{"formula": "amorphous In-Ga-Zn oxide (In:Ga:Zn = 10:1:1)", "case": "In atom (bonded to 5 O at 2.02 to 2.37 Å), defect-free, quenched sample 3", "xc": "LAK on r²SCAN geometries", "remark": "such values missed their lab check, which had only other elements; a learned potential made the glass", "¹¹⁵In quadrupole coupling C_Q (eQV_zz/h) [MHz]": -332}
{"formula": "OH-terminated amorphous SiO2 (4.1 OH nm⁻²)", "case": "band of the antisymmetric C-H stretch of CH3 bonded to N (mixed with the antisymmetric C-H stretch of CH3 bonded to Si; the higher in wavenumber of 2 such; 2 modes per cell) at the reacting site after the step O-H* + SiMe3(NMe2) → O-SiMe2(NMe2)* + CH4, 1.5 nm² per periodic cell", "xc": "PBEsol", "remark": "such values missed their lab check in r2SCAN+rVV10; one small patch, and a learned potential made the glass; the product may have lower forms", "mean harmonic wavenumber weighted by IR intensity [cm-1]": 3048}
{"formula": "β-Si3N4", "case": "In substitutional on Si, q = -3, In relaxed into a vacancy–In_i-like complex, phonon–electron scattering omitted, n_def = 1 × 10^20 cm^-3, directional avg.", "xc": "HSE06 (partly with r²SCAN force constants) + T-matrix and Boltzmann transport", "remark": "the same calculation in r2SCAN missed its lab check on dopants that give free carriers; the defect's scattering is probably a little low; this method makes the pure crystal's conductivity far too high", "κL (300 K, defect IFC perturbation only) [W m⁻¹ K⁻¹]": 86.4}
{"formula": "a-Al2O3 with a surface OH coverage of 7.2 per nm²", "case": "tricarbonyl(cycloheptatriene)molybdenum adsorbed on a full inhibitor layer of acetylacetone (enol) (bound by Hacac + OH* → C5H7O2* + H2O; 3.6 per nm²), lateral cell area 1.11 nm², under 10 Pa of gas", "xc": "transition-state theory on rev-vdW-DF2//r²SCAN+rVV10", "remark": "not checked against measurements; one patch of a glass that a learned potential made; the slab has a lower form; with estimated vibrations", "base-10 logarithm of the equilibrium fractional coverage of the intact adsorbate at 250 °C, without reactions": -9.1}